formula  symmetry  theory  remark  result  experiment
KCdSb  P63/mmc, hexagonal  PET-OMat-S (machine-learned potential)  -  G_VRH 12.84 GPa; modulus of elasticity (Hill average) 31.69 GPa; elastic stiffness coefficient c11 62.36 GPa; elastic stiffness coefficient c12 21.98 GPa; elastic stiffness coefficient c13 5.49 GPa; elastic stiffness coefficient c33 20.61 GPa  -
CaLaBiTe  R3m, rhombohedral  PET-OMAD-S (machine-learned potential)  -  G_VRH 14.21 GPa; modulus of elasticity (Hill average) 37.36 GPa; elastic stiffness coefficient c11 52.61 GPa; elastic stiffness coefficient c12 17.03 GPa; elastic stiffness coefficient c13 30.18 GPa; elastic stiffness coefficient c33 42.07 GPa  -
In3BSbPAs2  Cm, monoclinic  PET-MAD-S 1.6 (machine-learned potential)  -  G_VRH 27.37 GPa; modulus of elasticity (Hill average) 71.38 GPa; Poisson's ratio (Hill) 0.304; empirical-model Hv 4.132 GPa; longitudinal wave speed c_L in a polycrystal 4.207 km s⁻¹; polycrystalline shear wave velocity 2.232 km s⁻¹  -
Mg3Zn3S2Se2Te2  P1, triclinic  MACE-MPA-0 (machine-learned potential)  -  G_VRH 19.45 GPa; modulus of elasticity (Hill average) 51.34 GPa; maximum phonon frequency at Γ (simulation cell) 320.1 cm^-1; E_mix (ref. Zn3SSeTe and Mg3SSeTe, both Cm) 26.78 meV atom⁻¹; Poisson's ratio (Hill) 0.320; longitudinal wave speed c_L in a polycrystal 4.305 km s⁻¹  -
Zr2Zn2GaSn  P-6m2, hexagonal  PET-OMAD-S (machine-learned potential)  -  G_VRH 60.12 GPa; modulus of elasticity (Hill average) 152.0 GPa; elastic stiffness coefficient c11 188.4 GPa; elastic stiffness coefficient c12 79.13 GPa; elastic stiffness coefficient c13 73.76 GPa; elastic stiffness coefficient c33 145.8 GPa  -
BaSr2CaSe4  Cmmm, orthorhombic  PET-OMat-S+D3(BJ) (machine-learned potential)  -  G_VRH 27.80 GPa; modulus of elasticity (Hill average) 69.25 GPa; maximum phonon frequency at Γ (simulation cell) 198.9 cm^-1; E_mix (ref. Ba3CaSe4 and Sr3CaSe4, both Cmmm) -3.309 meV atom⁻¹; Poisson's ratio (Hill) 0.246; longitudinal wave speed c_L in a polycrystal 4.240 km s⁻¹  -
MgGa2Se4  P-42m  DFT-PBEsol  -  G_VRH 19.41 GPa; modulus of elasticity (Hill average) 50.21 GPa; elastic stiffness coefficient c11 62.37 GPa; elastic stiffness coefficient c12 45.29 GPa; elastic stiffness coefficient c13 26.96 GPa  -
Cu2ZnSnO4  C2/m  PET-MAD-S 1.6 (machine-learned potential)  -  G_VRH 43.66 GPa; modulus of elasticity (Hill average) 118.2 GPa; Poisson's ratio (Hill) 0.353; longitudinal wave speed c_L in a polycrystal 5.546 km s⁻¹; polycrystalline shear wave velocity 2.643 km s⁻¹; Debye temperature (elastic) 381.8 K  -
RbTlSn2Cl6  R3, rhombohedral  PET-OMAD-S (machine-learned potential)  -  G_VRH 2.25 GPa; modulus of elasticity (Hill average) 6.37 GPa; elastic stiffness coefficient c11 21.11 GPa; elastic stiffness coefficient c12 17.62 GPa; elastic stiffness coefficient c13 11.86 GPa; elastic stiffness coefficient c33 10.26 GPa  -
V4SnTe8  F-43m  SevenNet-l3i5 (machine-learned potential)  -  G_VRH 8.42 GPa; modulus of elasticity (Hill average) 23.34 GPa; elastic stiffness coefficient c11 41.69 GPa; elastic stiffness coefficient c12 30.78 GPa; elastic stiffness coefficient c44 11.25 GPa; Poisson's ratio (Hill) 0.387  -
PbS2  I4/mcm, tetragonal  DFT-PBEsol  -  G_VRH 24.77 GPa; modulus of elasticity (Hill average) 65.36 GPa; elastic stiffness coefficient c11 84.48 GPa; elastic stiffness coefficient c12 59.85 GPa; elastic stiffness coefficient c13 43.12 GPa; elastic stiffness coefficient c33 83.90 GPa  -
YMoN3  Cmcm, orthorhombic  DFT-PBEsol  -  G_VRH 72.33 GPa; modulus of elasticity (Hill average) 187.7 GPa; Poisson's ratio (Hill) 0.297; longitudinal wave speed c_L in a polycrystal 6.638 km s⁻¹; polycrystalline shear wave velocity 3.565 km s⁻¹  -
B2NP  Pmn21, orthorhombic  DFT-PBEsol  -  G_VRH 204.2 GPa; modulus of elasticity (Hill average) 471.8 GPa; Poisson's ratio (Hill) 0.155; empirical-model Hv 30.83 GPa; longitudinal wave speed c_L in a polycrystal 12.44 km s⁻¹  -
CdZnSi2P4  I-4, tetragonal  SevenNet-l3i5 (machine-learned potential)  -  G_VRH 32.68 GPa; modulus of elasticity (Hill average) 85.79 GPa; elastic stiffness coefficient c11 105.0 GPa; elastic stiffness coefficient c12 60.49 GPa; elastic stiffness coefficient c13 62.22 GPa; elastic stiffness coefficient c33 105.9 GPa  -
In3GaAl2As6  P3m1, trigonal  MACE-MPA-0 (machine-learned potential)  -  G_VRH 23.95 GPa; modulus of elasticity (Hill average) 63.14 GPa; elastic stiffness coefficient c11 97.52 GPa; elastic stiffness coefficient c12 41.03 GPa; elastic stiffness coefficient c13 33.57 GPa; elastic stiffness coefficient c33 109.0 GPa  -
BaY2ZnSe5  I4/mcm, tetragonal  PET-MAD-S 1.6 (machine-learned potential)  -  G_VRH 30.39 GPa; modulus of elasticity (Hill average) 77.77 GPa; elastic stiffness coefficient c11 91.23 GPa; elastic stiffness coefficient c12 44.33 GPa; elastic stiffness coefficient c13 35.72 GPa; elastic stiffness coefficient c33 116.2 GPa  -
Pt3S4Se2  P3m1, trigonal  rev-vdW-DF2  -  G_VRH 37.68 GPa; modulus of elasticity (Hill average) 91.60 GPa; elastic stiffness coefficient c11 196.8 GPa; elastic stiffness coefficient c12 59.70 GPa; elastic stiffness coefficient c13 31.71 GPa; elastic stiffness coefficient c33 32.63 GPa  -
ordered Sb2Se0.5Te2.5  C2/m, monoclinic  rVV10  -  G_VRH 20.55 GPa; modulus of elasticity (Hill average) 51.56 GPa; Poisson's ratio (Hill) 0.255  -
rock-salt PbSe  Fm-3m  PET-OMAD-S (machine-learned potential)  -  G_VRH 21.63 GPa; modulus of elasticity (Hill average) 56.38 GPa; elastic stiffness coefficient c11 123.7 GPa; elastic stiffness coefficient c12 9.79 GPa; elastic stiffness coefficient c44 9.78 GPa; Poisson's ratio (Hill) 0.303  shear modulus = 25.4 GPa, Young's modulus = 65.2 GPa (300 K, from measured sound speeds, ultrasonic pulse-echo), C11 = 124 GPa (300 K), C12 = 19.3 GPa (rock salt, 298 K), C44 = 15.53 GPa (cubic, single crystal, 298 K), Poisson's ratio = 0.28
CaNi4S2O6  P-3m1  DFT-PBEsol  -  G_VRH 32.26 GPa; modulus of elasticity (Hill average) 83.84 GPa; maximum phonon frequency at Γ (simulation cell) 559.5 cm^-1; maximum atom-resolved spin moment 0.401 μ_B; Poisson's ratio (Hill) 0.299; longitudinal wave speed c_L in a polycrystal 4.963 km s⁻¹  -
Pt2B  Pnnm, orthorhombic  PET-OMAD-S (machine-learned potential)  -  G_VRH 64.16 GPa; modulus of elasticity (Hill average) 176.7 GPa; Poisson's ratio (Hill) 0.377; longitudinal wave speed c_L in a polycrystal 4.333 km s⁻¹; polycrystalline shear wave velocity 1.927 km s⁻¹; Debye temperature (elastic) 276.4 K  -
W3Mn  Cmmm, orthorhombic  SevenNet-l3i5 (machine-learned potential)  doubtful: it relaxed to a cell whose proportions differ from the given one's by over 8%  G_VRH 78.65 GPa; modulus of elasticity (Hill average) 217.7 GPa; Poisson's ratio (Hill) 0.384; longitudinal wave speed c_L in a polycrystal 4.973 km s⁻¹; polycrystalline shear wave velocity 2.156 km s⁻¹; Debye temperature (elastic) 294.8 K  -
ordered PbSe1.5S0.5  R-3m, rhombohedral  PET-OMat-S (machine-learned potential)  -  G_VRH 12.58 GPa; modulus of elasticity (Hill average) 32.40 GPa; maximum phonon frequency at Γ (simulation cell) 229.2 cm^-1; E_mix (ref. PbS2 and PbSe2, both Fd-3m) 0.981 meV atom⁻¹; Poisson's ratio (Hill) 0.288; longitudinal wave speed c_L in a polycrystal 2.554 km s⁻¹  -
Rb4OCl2  I4/mmm, tetragonal  SevenNet-l3i5 (machine-learned potential)  -  G_VRH 7.06 GPa; modulus of elasticity (Hill average) 18.42 GPa; elastic stiffness coefficient c11 28.51 GPa; elastic stiffness coefficient c12 5.63 GPa; elastic stiffness coefficient c13 9.85 GPa; elastic stiffness coefficient c33 35.16 GPa  -